Simulation summary

BSE on r2SCAN predicts that Na2(NO3)I [R32] has an oxygen K-edge XANES linear dichroic signal of 7.188 Mb and an E_CBM − E_peak for the first O K-edge XANES peak (BSE) of 5.1 eV.